With r2SCAN+rVV10, we obtain for an N atom (in C12H31MoN4; bonded to 2 C and Mo; accepting an H bond from O) of reacted Mo(NtBu)2(NMe2)2 (turned into C12H31MoN4 (with H from the slab, on O)) on amorphous Al2O3 with 7.2 OH per nm² (coverage 0.45 per nm²) (remark: one small patch, and a learned potential made the glass; the surface is metastable, as it has a lower form; other products may be lower) an interatomic distance between bonded N and C atoms of 1.46 Å, an interatomic distance between bonded N and Mo atoms of 2.03 Å, a H···A hydrogen-bond length (accepted from O) of 1.97 Å and a height above the topmost non-hydrogen atom of the adsorbate-free surface of 0.9 Å.

With r2SCAN+rVV10, we obtain for an N atom (in C2H6N; bonded to 2 C, and to Ti of the surface) of the adsorbed product of the step W(NtBu)2(NMe2)2 → W(NtBu)2(NMe2)* + NMe2* on clean TiN(100) surface (adsorption density 0.86 nm⁻²) (remark: the product may have lower forms) an interatomic distance between bonded N and C atoms of 1.44 Å, an interatomic distance of the N-Ti bond (adsorbate to substrate) of 1.97 Å and a height above the topmost non-hydrogen atom of the adsorbate-free surface of 2.1 Å.

With r2SCAN+rVV10, we obtain for an N atom (bonded to 2 C and Si, and to Hf of the surface) of intact adsorbed SiMe3(NMe2) on clean (001)-oriented monoclinic HfO2 surface (adsorption density 0.95 nm⁻²) (remark: the surface is metastable, as it has a lower form; a bond of the surface opens) an interatomic distance between bonded N and C atoms of 1.49 Å, an interatomic distance between bonded N and Si atoms of 1.84 Å, an interatomic distance of the N-Hf bond (adsorbate to substrate) of 2.36 Å and a height above the topmost non-hydrogen atom of the adsorbate-free surface of 1.8 Å.

With r2SCAN+rVV10, we obtain for an N atom (bonded to 2 C and Si) of intact adsorbed SiH(NMe2)3 on clean (101)-oriented anatase-type TiO2 surface (adsorption density 0.86 nm⁻²) (remark: at best metastable, as a reacted form is lower) an interatomic distance between bonded N and C atoms of 1.45 Å, an interatomic distance between bonded N and Si atoms of 1.70 Å and a height above the topmost non-hydrogen atom of the adsorbate-free surface of 2.9 Å.

With r2SCAN+rVV10, we obtain for an N atom (in C6H14NSi; bonded to 2 C and Si) of reacted SiH3(NiPr2) (split into C6H14NSi (on Pt) and 3 × H (on Pt)) on adsorbate-free Pt (111) facet (adsorption density 0.94 nm⁻²) (remark: other products may be lower) an interatomic distance between bonded N and C atoms of 1.48 Å, an interatomic distance between bonded N and Si atoms of 1.67 Å and a height above the topmost non-hydrogen atom of the adsorbate-free surface of 3.3 Å.

With r2SCAN+rVV10, we obtain for an N atom (bonded to 2 C and Hf; one of 2 alike) of intact adsorbed Hf(NEtMe)4 on TiSi2(001) (Strukturbericht C54, clean surface) (adsorption density 0.64 nm⁻²) (remark: the thin slab distorts; the surface is metastable, as it has a lower form) an interatomic distance between bonded N and C atoms of 1.46 Å, an interatomic distance between bonded N and Hf atoms of 2.08 Å and a height above the topmost non-hydrogen atom of the adsorbate-free surface of 4.2 Å.